First-principles data

NaBaEuSi3O9 (P2_12_12_1)
functional: r2SCAN meta-GGA
magnitude of the Ba quadrupole coupling constant: 44.3 MHz
highest-frequency Ba NQR line: 23.6 MHz